Computed values

- (100)-oriented Y6SiTe3S2 surface (space group C2/m), 10.0 Å film: hybrid DFT (HSE06) (remark: doubtful: it includes the strain energy of another functional's geometry) surface energy 1.2 J/m2
- (111)-oriented intermetallic PdIn2 surface (space group Fm-3m), 11.0 Å film: DFT (r2SCAN) surface energy 0.9 J/m2
- RbBeF3 (rubidium beryllium fluoride) (space group P212121), (001) facet, 12.5 Å film: hybrid DFT (HSE06) surface energy 0.1 J/m2
- VNiGe (vanadium nickel germanide) (space group P21/m), (010) facet, 4.0 Å film: MACE-MPA-0 (machine-learned potential) surface energy 1.8 J/m2
- Pt2Cu (space group Pnma), (001) surface, 16.2 Å film: hybrid DFT (HSE06) (remark: doubtful: it includes the strain energy of another functional's geometry) surface energy 1.7 J/m2
- (10-11)-oriented intermetallic La2Pd6Sn surface (space group P-3m1), 7.7 Å film: optB86b-vdW (remark: doubtful: it includes the strain energy of another functional's geometry) surface energy 1.3 J/m2
- Hf2CrB6 (hafnium chromium boride) (space group P6/mmm), (10-10) facet, 18.4 Å film: hybrid DFT (HSE06) (remark: doubtful: it includes the strain energy of another functional's geometry) surface energy 3.3 J/m2
- (010)-oriented intermetallic Ag2Cu7Al3 surface (space group Imm2), 16.6 Å film: hybrid DFT (HSE06) (remark: doubtful: it includes the strain energy of another functional's geometry) surface energy 1.6 J/m2
- (10-10)-oriented intermetallic BaSr2Ag6 surface (space group P6/mmm), 21.4 Å film: DFT (r2SCAN) surface energy 0.7 J/m2
- Sr2PtIn6 (space group P-3m1), (0001) surface, 12.6 Å film: r2SCAN+SOC (remark: doubtful: it includes the strain energy of another functional's geometry) surface energy 0.8 J/m2
- (010)-oriented InGa2N2As surface (space group Imm2), 5.4 Å film: r2SCAN+rVV10 surface energy 1.2 J/m2
- Rh2Co3 (space group I4/mmm), (101) surface, 5.1 Å film: SevenNet-0 (machine-learned potential) surface energy 2.1 J/m2
- (10-11)-oriented intermetallic Pt3Pd2Zn4 surface (space group P-3m1), 10.1 Å film: BLYP (remark: doubtful: it includes the strain energy of another functional's geometry) surface energy 1.1 J/m2
- LiZrPtGa (space group F-43m), (110) surface, 6.7 Å film: WC (remark: doubtful: it includes the strain energy of another functional's geometry) surface energy 1.7 J/m2
- Y6GaSn2 (space group P-62m), (10-10) surface, 21.3 Å film: DFT (PBEsol) surface energy 1.1 J/m2
- (11-20)-oriented BeCd3S2Te2 surface (space group R3m), 10.5 Å film: SevenNet-l3i5 (machine-learned potential) surface energy 0.2 J/m2
- (11-20)-oriented intermetallic La4Au2Ag3 surface (space group P-3m1), 10.2 Å film: DFT (r2SCAN) surface energy 0.9 J/m2
- (010)-oriented CuAl2Se3I surface (space group Cm), 7.8 Å film: DFT (r2SCAN) surface energy 0.5 J/m2
- Sr2TaO4 (strontium tantalum oxide) (space group I4/mmm), (100) facet, 4.0 Å film: r2SCAN+D3(BJ)-ATM surface energy 1.0 J/m2
- Ca2Ir2Ni (space group Immm), (100) surface, 10.8 Å film: DFT (r2SCAN) surface energy 1.5 J/m2
- Cr2O3 (chromium(III) oxide) (space group Immm), (010) facet, 7.7 Å film: TPSS (remark: not the ground state; doubtful: it includes the strain energy of another functional's geometry) surface energy 1.1 J/m2
- SrNiF6 (strontium nickel fluoride) (space group R-3m), (11-20) facet, 7.1 Å film: PET-OMAD-S (machine-learned potential) surface energy 0.2 J/m2
- (100)-oriented Ba2MgAsSb surface (space group Cmc21), 9.5 Å film: DFT (r2SCAN) surface energy 0.7 J/m2
- (001)-oriented intermetallic Mg8AuAl2 surface (space group Immm), 14.3 Å film: rev-vdW-DF2 (remark: doubtful: it includes the strain energy of another functional's geometry) surface energy 0.7 J/m2